Calculated properties

* RbCuPdF5 (Pnma): r2SCAN+U nearest-neighbour Cu–F distance 1.93 Å, nearest-neighbour Pd–F distance 1.96 Å, nearest-neighbour Rb–F distance 2.83 Å